Computed values

r2SCAN+rVV10 run on zero-bias junction of w-Al0.67Sc0.33N(0001) with Si-terminated CoSi2(111) on both sides, 8 cation planes thick, ordered alloy with zigzag chains of the rarer cation, fluorite-type CoSi2 strained to fit the film, abrupt single-domain model, polarized from bottom to top, with one N moved from the film's outermost layer into the electrode at the bottom interface, one per 83 Å², neutral cell (remark: not checked against measurements; an electrode reconstructed) finished: shortest vacancy–Si distance after geometry optimization = 2.74 angstrom, shortest vacancy–Sc distance after geometry optimization = 2.09 angstrom, shortest vacancy–N distance after geometry optimization = 2.95 angstrom, shortest vacancy–Co distance after geometry optimization = 1.31 angstrom, shortest vacancy–Al distance after geometry optimization = 1.67 angstrom, distance from the moved N to the nearest Si (after relaxation) = 1.78 Å